First-principles data

Q: What does PBEsol ΔSCF on r2SCAN+rVV10 geometries give for a C atom (in a molecule with no bond to the surface; bonded to 3 C and Hf; one of 2 alike) of intact adsorbed Hf(MeCp)2Me(OMe) on (101)-oriented α-cristobalite SiO₂ with a single-silanol surface concentration of 4.9 × 10¹⁴ cm⁻² (at a coverage of 0.61/nm²) (remark: its lab check passed, but had no case like this)?
A: The core-level C 1s binding energy (from the vacuum level of the adsorbate-free surface, calibrated to one measured line) is 290.22 eV.

Q: What does a mean-field microkinetic model on r2SCAN+rVV10//rev-vdW-DF2 (worse than guessing on published processes) give for thermal Ru ALD (precursor: Ru(cymene)(chd), reactant: HCOOH, substrate: Ru(0001)) (doses: 10 Pa for 2 s then 100 Pa for 10 s, with 5 s purges, chd: 1,3-cyclohexadiene, cymene: p-cymene) (remark: this model missed its lab check; the model has no sink for the precursor's carbon, so any that stays limits growth; no growth of Ru, with solid C favoured; that may be false, as this functional puts deposition too far uphill)?
A: The net Ru growth per cycle (200 °C) is 0.00 atoms/nm² and the net Ru growth per cycle (300 °C) is 0.00 atoms/nm².

Q: What does r2SCAN+rVV10 give for HfCl4 adsorbed on a full inhibitor layer of acetic acid (bound by AcOH + OH* → C2H3O2* + H2O; 3.4 per nm²) on amorphous WO3 with 4.1 OH per nm² (a model of tungsten's native oxide) (1.46 nm² cell) (remark: not checked against measurements; one patch of a glass that a learned potential made)?
A: The molecular adsorption energy (negative if bound) is -1.44 eV.

Q: What does rev-vdW-DF2//r2SCAN+rVV10 give for the reaction [C4H9O3P]H* + MoOCl4 → [C4H9O3P]MoOCl3* + HCl at a full inhibitor layer of butylphosphonic acid (bound by BuPO3H2 → PC4H10O3* + ½ H2; 5.6 per nm²), less one molecule per cell, on bare (100) face of TiN (lateral cell area: 1.78 nm²) (remark: not checked against measurements)?
A: The transition-state energy (relative to the separated reactants) is 0.32 eV, the reaction energy (from the separated reactants to the adsorbed products) is -0.88 eV and the reaction energy (from the separated reactants to the separated products) is -0.45 eV.

Task: estimate the LDA result for monoclinic (P21/c) ZrO2 with Mn on 9.38% of the cation sites and compensating vacancies on 4.69% of the O sites (stress-free, one quasi-random Zr29Mn3O61 cell) (remark: not checked against measurements; a more distorted form of the stress-free polar phase is lower).
Answer: energy relative to the polar Pca21 phase -26.1 meV per formula unit

Q: What does rev-vdW-DF2//r2SCAN+rVV10 give for the reaction HfCl4 → HfCl3* + Cl* (dissociative adsorption) on bare GaAs(110) facet (1.35 nm² slab cell) (remark: r2SCAN+rVV10 missed its lab check on barriers)?
A: The activation barrier (from the adsorbed state) is 0.42 eV, the transition-state energy (relative to the separated reactants) is -0.46 eV, the reverse barrier (from an intermediate) is 0.31 eV and the overall barrier (largest rise from any state to a later one) is 0.42 eV.

Q: What does HSE06 on r2SCAN geometries give for an O atom (bonded to 3 In and 1 Ga; 3.48 Å from the defect) at interstitial H (charge -1; as H on metal; nearest metals In at 1.8 Å, In at 2.7 Å, In at 2.7 Å, In at 3.1 Å and In at 3.1 Å) in amorphous In-Ga-Zn oxide (In:Ga:Zn = 10:1:1) (remark: such values missed their lab check; a learned potential made the glass; usually not the lowest form at this charge)?
A: The quadrupole coupling C_Q of ¹⁷O is 1.44 MHz.

Q: What does scalar-relativistic ωB97M-V give for the isolated neutral He–Br diatomic system (lowest-energy state found, with respect to the isolated atoms) (remark: not checked against measurements)?
A: The interaction energy (2.2 Å apart) is 0.234 eV, the interaction energy (2.4 Å apart) is 0.100 eV, the interaction energy (2.6 Å apart) is 0.039 eV and the interaction energy (2.8 Å apart) is 0.012 eV.

Q: What does rev-vdW-DF2 give for Mo(110) with adsorbed AlH₂(N(CH₃)₂)?
A: The zero-point energy change on adsorption is 0.02 eV, the net Bader charge on the adsorbate is -0.25 e, the work function change on adsorption (one adsorbate per 1.12 nm²) is -0.77 eV and the highest harmonic wavenumber of the adsorbate is 2985 cm-1.

Q: What does transition-state theory on rev-vdW-DF2//r2SCAN+rVV10 give for the reaction Cl* + H* → HCl(g) (recombinative desorption) at neighbouring atoms of two dimers in one row (Ge-Cl and Ge-H) on Ge(001) 2×1 surface without co-adsorbates (2.56 nm² slab cell) (remark: r2SCAN+rVV10 missed its lab check on barriers; the products lie above the transition state)?
A: The log10 of the rate constant of crossing the barrier in s⁻¹ (300 °C) is 3.1, the log10 of the rate constant of crossing the barrier in s⁻¹ (400 °C) is 4.6 and the log10 of the rate constant of crossing the barrier in s⁻¹ (500 °C) is 5.6.

Task: estimate the r2SCAN + harmonic transition-state theory result for migration of the O interstitial in Al₂Cu (I4/mcm) (along the slowest direction, in the (001) plane) (remark: not checked against measurements).
Answer: log10 of the diffusivity in m²/s (100 °C) -33.6, log10 of the diffusivity in m²/s (400 °C) -21.1, log10 of the diffusivity in m²/s (800 °C) -15.3, activation energy of diffusion (Arrhenius slope at 400 °C) 2.08 eV and log10 of the diffusion prefactor D0 in m²/s (400 °C) -5.5

Q: What does r2SCAN+rVV10 give for the reaction Mg-O + HF → Mg-F + H-O of one molecule with one Mg-O bond in amorphous-phase MgSiO₃ (single representative site, r(Mg–O) = 2.03 Å, 5 O on the attacked Mg, 1 Si + 2 Mg on the leaving O, angles to the bond 121°/124°) (remark: this method missed its lab check on reaction energies; a learned potential made the glass; other bonds change too; the search is unsure in glasses with a metal; the molecule falls apart with no barrier; the attacked bond doesn't fully break)?
A: The reaction energy (from the free gas and the empty glass, negative if favourable) is -0.65 eV.

Task: estimate the r2SCAN with semicore states result for an O atom (bonded to 1 In and 2 Ga at 1.86 to 2.07 Å) in amorphous InGaZnO4 (cooled at 270 K/ps) (defect-free, quenched sample 8) (remark: such values missed their lab check; a learned potential made the glass).
Answer: quadrupole coupling C_Q of ¹⁷O 5.62 MHz

Q: What does LDA give for Hf₀.₅Zr₀.₅O₂ in the tetragonal P42/nmc structure with Y replacing 6.25% of the cations, charge-balanced by vacancies on 1.56% of the O sites (epitaxially strained to the (001) plane of the polar phase at -2% biaxial strain, in its own lowest-energy orientation, single Hf₁₅Zr₁₅Y₂O₆₃ SQS) (remark: the same calculation in r2SCAN+rVV10 missed its lab check)?
A: The energy relative to the polar Pca21 film is -11.2 meV per formula unit.

Q: What does binary-encounter-Bethe (BEB) theory on Hartree-Fock orbitals with an ωB97M-V threshold give for gaseous Ir(EtCp)(CO) (name: carbonyl(ethylcyclopentadienyl)iridium) (remark: not checked against measurements; Hartree-Fock's electronic state may differ from DFT's; a ground state's spin is unsure)?
A: The peak total electron-impact ionization cross section is 23.8 Å² and the electron energy at the peak of the ionization cross section is 78 eV.

Q: What does r2SCAN give for a Zn atom (neighbours O at 1.90, 1.90, 2.04 and 2.22 Å; nearest metal Zn at 2.88 Å; 2.04 Å from the defect) at an O vacancy (charge +2; the missing O was bonded to 1 In and 3 Zn; nearest metals Zn at 2.0 Å, In at 2.3 Å, Zn at 2.4 Å, Zn at 2.5 Å and In at 3.6 Å) in In-Ga-Zn oxide (amorphous, 5:1:6 metal atomic ratio) (remark: not checked against measurements; a learned potential made the glass; without the cell's charged background, about 0.2 eV higher per unit of positive charge; with the core hole its sign may differ)?
A: The initial-state Zn 1s binding-energy shift (relative to its element's mean in the defect-free film) is 0.83 eV and the initial-state Zn 1s binding-energy shift (relative to the same atom without the defect) is 1.17 eV.

Q: What does r2SCAN give for missing oxygen atom in amorphous In-Zn oxide with an In-to-Zn atomic ratio of 1:3 (153-atom supercell, sample 6) (remark: a learned potential made the glass; not checked against measurements; corrected for the glass's own relaxation)?
A: The long-range migration barrier from the deepest site (charge +2) is 1.52 eV.

Task: estimate the ωB97M-V//ωB97X-D3(BJ) result for the unimolecular decomposition of the isolated Sn(SH)₃ cation to Sn(SH)₂ + SH⁺ (remark: not checked against measurements).
Answer: dissociation energy at 0 K 4.45 eV

Task: estimate the HSE06 on r2SCAN geometries result for an In atom (bonded to 6 O at 2.09 to 2.38 Å) in In-Ga-Zn oxide (amorphous, 2:2:1 metal atomic ratio) (no defects, quench #4) (remark: such values missed their lab check, which had only other elements; a learned potential made the glass).
Answer: quadrupole coupling C_Q of ¹¹⁵In -201 MHz

Task: estimate the optB88-vdW//rev-vdW-DF2 result for WHCl₄* → WCl₄* + H* on W(110) (remark: the same calculation in rev-vdW-DF2 missed its lab check).
Answer: activation barrier from the adsorbed reactant 0.47 eV

Task: estimate the harmonic transition-state theory on rev-vdW-DF2 result for the *Al(CH₃CH(CH₂)CH₃)2 + *RhF₆ → *Al(CH₃CH(CH₂)CH₃)2F + *RhF₅ step over the Al–Rh-terminated RhAl (110) facet (remark: this method missed its lab check on barriers; further bonds break past the saddle).
Answer: log10 of the backward rate constant in s⁻¹ (300 °C, per site at unit coverages) -21.6

Task: estimate the r2SCAN+rVV10 result for Ba/Nb co-substituted Pca2₁ HfO₂ (Ba on 3.12% of cation sites, Nb on 6.25% of cation sites) (zero external stress, random alloy modelled by one Hf₂₉Nb₂BaO₆₄ SQS).
Answer: mean Born effective charge of Nb 6.17 e, mean Born effective charge of Hf 5.23 e, mean Born effective charge of Ba 2.92 e and mean Born effective charge of O -2.61 e

Q: What does PW6B95-D3(BJ)//ωB97X-D3(BJ) give for the product complex of the gas-phase protolysis MoOF4 + HI → MoOF3I + HF (singlet) (remark: not checked against measurements)?
A: The enthalpy at 298 K relative to the separated reactants is -9.3 kJ/mol.

Q: What does HSE06 give for HfO₂:Ta,N (P21/c monoclinic) with 12.5% cation-site Ta and 6.25% anion-site N (zero external stress, random alloy modelled by one Hf₂₈Ta₄O₆₀N₄ SQS) (remark: not checked against measurements)?
A: The mean optical permittivity is 4.57.